Calculated properties

Task: estimate the v2-sregTM result for Al₃Co₃WTa (Pmm2).
Answer: density of electronic states g(E) within roughly 0.2 eV on either side of the Fermi level 0.675 states/eV per atom, spin polarization ratio near the Fermi energy -16.08 % and highest spin moment of any atom 1.407 μB

Q: What does DFT (r2SCAN) give for MgNi2Al (P4/mmm)?
A: The density of electronic states g(E) within roughly 0.2 eV on either side of the Fermi level is 0.504 states/eV per atom and the mean Fermi speed is 4.835 10⁵ m/s.

Q: What does DFT (LDA) give for Ag₃Ni₂ (Immm) (fixed Ni₂Cu₃ cell)?
A: The density of electronic states g(E) within roughly 0.2 eV on either side of the Fermi level is 0.824 states/eV per atom.

Q: What does DFT (PBEsol) give for TiW₆Ta (P4/mmm)?
A: The density of electronic states g(E) within roughly 0.2 eV on either side of the Fermi level is 0.541 states/eV per atom, the shear modulus (VRH average) is 111.3 GPa, the Hill-averaged Young's modulus is 294.8 GPa, the elastic modulus C11 is 428.1 GPa, the elastic modulus C12 is 219.6 GPa and the elastic modulus C13 is 195.5 GPa.

Task: estimate the hybrid DFT (HSE06) result for TlY₃ (Pm3̄m).
Answer: density of electronic states g(E) within roughly 0.2 eV on either side of the Fermi level 1.333 states/eV per atom, mean Fermi speed 2.616 10⁵ m/s, shear modulus (VRH average) 21.74 GPa, Hill-averaged Young's modulus 56.48 GPa, elastic modulus C11 72.65 GPa and elastic modulus C12 33.96 GPa

Task: estimate the PBEsol+D3(BJ) result for TlSrB₂O₆ (R3̄).
Answer: density of electronic states g(E) within roughly 0.2 eV on either side of the Fermi level 0.483 states/eV per atom

Task: estimate the DFT (PBEsol) result for La4AlSbSe2 (P2/m).
Answer: density of electronic states g(E) within roughly 0.2 eV on either side of the Fermi level 0.508 states/eV per atom, shear modulus (VRH average) 27.71 GPa, Hill-averaged Young's modulus 72.26 GPa, Poisson's ratio (Hill) 0.304, speed of sound (longitudinal, polycrystalline) 4.055 km s⁻¹ and transverse elastic wave velocity in the polycrystal 2.153 km s⁻¹

Task: estimate the DFT (PBEsol) result for RuW₂B₂ (P4/mbm).
Answer: density of electronic states g(E) within roughly 0.2 eV on either side of the Fermi level 0.626 states/eV per atom

Q: What does DFT (LDA) give for Co₃FeN (Pm3̄m) (+2.4% strain applied along the [110] axis)?
A: The density of electronic states g(E) within roughly 0.2 eV on either side of the Fermi level is 0.878 states/eV per atom, the spin polarization ratio near the Fermi energy is -63.23 %, the highest spin moment of any atom is 2.928 μB, the MAE per atom (> 0 for easy axis) is 0.010 meV/atom, the magneto-crystalline anisotropy energy (MAE) per volume (positive values favour an easy axis) is 0.161 MJ/m³ and the local orbital moment on the most magnetic species is 0.108 μB.

Task: estimate the hybrid DFT (HSE06) result for MoW₅Nb (Fmm2).
Answer: density of electronic states g(E) within roughly 0.2 eV on either side of the Fermi level 0.322 states/eV per atom

Q: What does hybrid DFT (HSE06) give for CuCo (Pm3̄m)?
A: The density of electronic states g(E) within roughly 0.2 eV on either side of the Fermi level is 0.408 states/eV per atom, the spin polarization ratio near the Fermi energy is -43.24 % and the highest spin moment of any atom is 2.182 μB.

Task: estimate the PBEsol+SOC result for WMnC₂ (P6₃/mmc) (fixed MnWN₂ cell).
Answer: density of electronic states g(E) within roughly 0.2 eV on either side of the Fermi level 0.518 states/eV per atom, highest spin moment of any atom 0.433 μB and maximum absolute local orbital moment 0.003 μB

Q: What does hybrid DFT (HSE06) give for ordered Hf₁.₅Zr₀.₅OTe (P3m1)?
A: The density of electronic states g(E) within roughly 0.2 eV on either side of the Fermi level is 0.453 states/eV per atom.

Q: What does DFT (r2SCAN) give for Co₄WTa₅ (P4/mmm) (fixed Ta₅WMo₄ cell)?
A: The density of electronic states g(E) within roughly 0.2 eV on either side of the Fermi level is 0.493 states/eV per atom, the spin polarization ratio near the Fermi energy is 46.16 %, the shear modulus (VRH average) is 57.56 GPa, the Hill-averaged Young's modulus is 151.6 GPa, the elastic modulus C11 is 226.4 GPa and the elastic modulus C12 is 103.7 GPa.

Q: What does DFT (r2SCAN) give for PdCr₃ (Pm3̄n) (fixed V₃Pd cell) (remark: doubtful)?
A: The density of electronic states g(E) within roughly 0.2 eV on either side of the Fermi level is 0.727 states/eV per atom.

Task: estimate the rev-vdW-DF2 result for Ta2Te3 (C2/m) (-1% uniaxial strain along [010]).
Answer: density of electronic states g(E) within roughly 0.2 eV on either side of the Fermi level 0.485 states/eV per atom, strain energy 0.618 meV/atom and longitudinal stress in uniaxial tension (+) or compression (−) -0.792 GPa

Q: What does r2SCAN+SOC give for Ca2IrO4 (I4/mmm)?
A: The density of electronic states g(E) within roughly 0.2 eV on either side of the Fermi level is 0.351 states/eV per atom.

Task: estimate the DFT (PBEsol) result for CsCl-type CoSi.
Answer: density of electronic states g(E) within roughly 0.2 eV on either side of the Fermi level 0.901 states/eV per atom, mean Fermi speed 2.449 10⁵ m/s, spin polarization ratio near the Fermi energy -54.25 % and highest spin moment of any atom 0.473 μB

Task: estimate the hybrid DFT (HSE06) result for SrAu2Ga2 (P4/nmm) (at 2 GPa).
Answer: density of electronic states g(E) within roughly 0.2 eV on either side of the Fermi level 0.368 states/eV per atom

Q: What does PBEsol+SOC give for Cu₂Ni (Cmmm)?
A: The density of electronic states g(E) within roughly 0.2 eV on either side of the Fermi level is 0.677 states/eV per atom.

Task: estimate the r2SCAN-L result for Zr3SSe3Te2 (P3m1).
Answer: density of electronic states g(E) within roughly 0.2 eV on either side of the Fermi level 0.194 states/eV per atom

Q: What does optB88-vdW give for AgY (Cmcm)?
A: The density of electronic states g(E) within roughly 0.2 eV on either side of the Fermi level is 0.981 states/eV per atom and the mean Fermi speed is 3.013 10⁵ m/s.

Q: What does HSE12s give for Cd6Au (R-3) (on the lattice of Cd6Cu)?
A: The density of electronic states g(E) within roughly 0.2 eV on either side of the Fermi level is 0.300 states/eV per atom.

Task: estimate the DFT (PBEsol) result for InCuFe2Se4 (I-42m).
Answer: density of electronic states g(E) within roughly 0.2 eV on either side of the Fermi level 0.913 states/eV per atom and highest spin moment of any atom 2.789 μB